Computed values

formula	symmetry	system	method	remark	result
isolated system of one neutral rhodium atom and one neutral barium atom	-	lowest electronic state found, classical scattering, repulsive part of the potential, vs. center-of-mass energy	scalar-relativistic MP2	not checked against measurements; less sure, as one determinant describes the pair poorly; far from CCSD(T), as second order isn't enough	transport cross-section σtr at E = 100 eV 5.14 Å²; transport cross-section σtr at E = 300 eV 3.48 Å²; transport cross-section σtr at E = 1000 eV 2.01 Å²
a-HfO2	-	one Ne atom, at the transition state in the bottleneck of one simulation cell, within a ring of 4 Hf and 4 O, centered 1.37 Å from the nearest atom of the unperturbed glass, shortest contact Ne···O 2.12 Å	r2SCAN+rVV10	a learned potential made the glass; bonds of the glass change	highest harmonic normal-mode frequency of the gas species with the glass network fixed 490 cm⁻¹; ω_harm of the guest (2nd highest mode, fixed host) 370 cm⁻¹
a-InGaZnO4 cooled at a rate of 270 × 10¹² K/s	-	O atom (bonded to 2 Ga and 1 Zn; 3.63 Å from the defect) at interstitial H (charge -1; as a hydroxyl; nearest metals Ga at 2.2 Å, Ga at 2.3 Å, Ga at 2.6 Å, Zn at 2.7 Å and Ga at 2.8 Å)	HSE06 on r2SCAN geometries	such values missed their lab check; a learned potential made the glass; metals trap two of the electrons, and in HSE06 such forms are almost never as stable as charge +1; includes a lasting rearrangement of the glass	electric quadrupole coupling constant C_Q of the O-17 nucleus 3.97 MHz
alpha-Al2O3	R-3c	interstitial W, charge +1, spin 1/2, about Ci symmetry, nucleus: O with 4 Al at 1.87 to 2.14 Å and 1 W at 2.15 Å, 2.15 Å from the atom with the most spin, mean of 2 alike	HSE06	-	¹⁷O isotropic hyperfine coupling constant 0.34 MHz; ¹⁷O anisotropic hfi parameter (A∥ − a)/2 -2.96 MHz; ¹⁷O quadrupole coupling constant 1.76 MHz; nuclear quadrupole coupling asymmetry η 0.79; net unpaired spin inside the atomic Voronoi polyhedron 0.023 electrons; spin-up minus spin-down p occupation in the atom's PAW sphere 0.007 electrons
H interstitial in amorphous In-Ga-Zn-O (In:Ga:Zn = 4:1:1)	-	H sitting 1.55 Å from the Ga it is bonded to, first O neighbour of H at 2.47 Å, defect in the -1 charge state	r2SCAN	a learned potential made the glass; this method's wavenumbers just missed their lab check	highest harmonic wavenumber of H 1921 cm⁻¹; q_Bader(H) -0.37 e
Si	-	Al_Si–V_Si pair, charge 0, spin 1/2, about C2h symmetry, nucleus: Si with 4 Si at 2.36 to 2.39 Å, 4.0 Å from the atom with the most spin, mean of 2 alike	HSE06	sensitive to the k-mesh; the isotropic part lacks core polarization	smallest-magnitude principal value of the ²⁹Si hyperfine tensor -4.77 MHz; intermediate-magnitude principal value of the ²⁹Si hyperfine tensor -4.85 MHz; ²⁹Si principal hyperfine coupling constant of largest magnitude -10.4 MHz
bare NiSi(010), in the setting Pnma, whose b is the shortest axis versus amorphous SiO2 with 4.1 OH per nm²	-	initial uptake of HfCl4 after the inhibitor (dimethylamino)trimethylsilane (100 Pa; a layer with a one-molecule gap in each cell wherever it stays, which leaves NiSi(010) with none), precursor partial pressure 10 Pa	transition-state theory on rev-vdW-DF2//r2SCAN+rVV10 (no better than guessing on published processes)	this method missed its lab check on sticking probabilities; first steps on ideal surfaces, not a film's selectivity; one patch of a glass that a learned potential made; the limits are for a further step that takes 1 s or no time; the slab has a lower form; this approach missed its lab check on selectivity; uptake on NiSi(010) may be too high; uptake on SiO2 may be too high	log₁₀ of uptake rate on NiSi(010) over SiO2 (lower limit, 250 °C) -2.1; upper estimate of the log10 relative uptake rate, NiSi (010) versus SiO2, at 250 °C 3.4
the gas-phase dissociative electron attachment e⁻ + PtO(OH) → Pt(OH)⁻ + O	-	-	B2GP-PLYP-D3(BJ)//ωB97X-D3(BJ)	not checked against measurements; spin-contaminated	reaction threshold energy from thermochemistry at 0 K 2.35 eV
InP (F-43m) with Sn on 3.7% of the In sites (7.3×10²⁰ cm⁻³)	-	periodic array of neutral dopants, at the undoped r2SCAN+rVV10 lattice, no spin-orbit coupling	r2SCAN	not checked against measurements	doped-to-undoped band velocity ratio at the Fermi surface, corrected for supercell band folding 0.99; unfolded-band spectral weight at kF 93 %; relative Sn weight in the band's Fermi-surface states 9.6 %; host band weight on the substitution site before doping (at the Fermi surface) 2.3 %
amorphous indium zinc oxide with an atomic In:Zn ratio of 1:5	-	O atom (bonded to 1 In and 3 Zn; 3.94 Å from the defect) at an O vacancy (charge 0; the missing O was bonded to 3 In; nearest metals In at 1.8 Å, In at 1.9 Å, In at 2.3 Å, Zn at 3.1 Å and Zn at 3.2 Å)	r2SCAN	such values missed their lab check; a learned potential made the glass	electric quadrupole coupling constant C_Q of the O-17 nucleus -2.72 MHz; asymmetry parameter of the nuclear quadrupole interaction 0.75
the second transition state in the aqueous oxidation of the Si-Ge bond of Si(OSiH3)3-GeH3 (a cluster model of SiGe under its native oxide) by HO2⁻	-	3 further explicit waters, etchant at 1 mol/L, multistep oxidation; at this point: Ge-O forms, Si-Ge breaks, O-O breaks and H transfer	ωB97M-V/SMD//B3LYP-D4	-	Wiberg bond index of the Si–Ge bond to the leaving group 0.59; IAO net charge q(Si) of the central atom 1.64 e; IAO-derived partial atomic charge on the Ge being displaced 0.15 e
dried amorphous SiO2 substrate with exposed, strained silicon sites and 1.4 × 10¹⁴ free OH groups per cm²	-	O atom (bonded to S) of intact adsorbed MeSO3H, adsorbed at a surface density of 0.69 × 10¹⁴ per cm²	HSE06 ΔSCF on r2SCAN+rVV10 geometries	its lab check passed, but had no case like this; one small patch, and a learned potential made the glass; the surface is metastable, as it has a lower form; at best metastable, as a reacted form is lower	BE(O 1s) relative to E_vac of the surface prior to adsorption (single-line experimental calibration) 539.02 eV; ΔEB(O 1s) relative to the substrate line 0.86 eV